DFT results

1. R-3m KPrTe2(10-14) on Fm-3m PbS(100): r2SCAN+rVV10 work of separation 0.474 J/m², shortest distance across 3.00 Å, interface dipole 0.148 eV
2. PbTi3O7(101)/NaYS2(0001) interface, coincidence cell 2: r2SCAN+rVV10 work of separation 0.752 J/m², shortest distance across 2.10 Å, interface dipole 2.19 eV
3. R-3c Zr3O(11-23) on F-43m InP(110): r2SCAN+rVV10 (remark: this method failed a lab check: work of separation) work of separation 2.77 J/m²
4. Co2MnSi(111)/BAs(111)B interface: r2SCAN+rVV10 (remark: this method failed a lab check: work of separation) work of separation 3.67 J/m²
5. tetragonal PbTiO3(100)/La2O2Se(01-11) interface: r2SCAN+rVV10 work of separation 1.50 J/m², shortest distance across 1.95 Å, interface dipole 0.474 eV
6. La2TiO5(100)/tetragonal BaTiO3(100) interface, coincidence cell 3: r2SCAN+rVV10 work of separation 2.26 J/m², shortest distance across 1.75 Å, interface dipole 0.0149 eV
7. Fd-3m ScNi2(110) on P4/mbm Hf3Si2(100): r2SCAN+rVV10 work of separation 4.63 J/m², shortest distance across 2.24 Å, contact potential 0.788 eV
8. I41/amd WB(001) on Fm-3m ZrO2(111): r2SCAN+rVV10 (remark: this method failed a lab check: work of separation) work of separation 1.60 J/m²